Simulation summary

orthorhombic Co5 Mn6 Pt1 (Immm, No. 71) by HISS → net magnetic moment 2.6 μB per atom
Ru3NiAl4 (Pmmm), Co substituting for Ni, 16.7% Co by r2SCAN → lattice constant a 3.003 Å, lattice constant b 4.143 Å, lattice constant c 8.298 Å, mean distance from the doped site to its 14 nearest neighbours 2.701 Å, change in volume per atom -0.102 %
LaBiFe2O6 (R32) by HSE06 → largest spin moment on one atom 4.248 μB
monoclinic Al1 F6 In2 (010) (C2/m, No. 12), film 10.8 angstroms in thickness by SG4 (remark: doubtful: it includes the strain energy of another functional's geometry) → surface energy 0.2 J/m²
CsCl-type CoSi (Pm-3m), In substituting for Co, 1 in 16 by r2SCAN → substitution energy 6.5 eV
orthorhombic Ge1 Pd1 Y2 (010) (Amm2, No. 38), film 7.7 angstroms in thickness by HSE06 → work function 3.4 eV
rhombohedral Ba1 Ni2 Si1 (10-10) (R-3m, No. 166), film 11.6 angstroms in thickness by r2SCAN → computed band gap 0.0 eV
tetragonal Fe2 Ge1 Mn1 N1 (I4/mcm, No. 140) by PBEsol (remark: not the ground state; without LO-TO splitting) → highest zone-center phonon frequency 717 cm⁻¹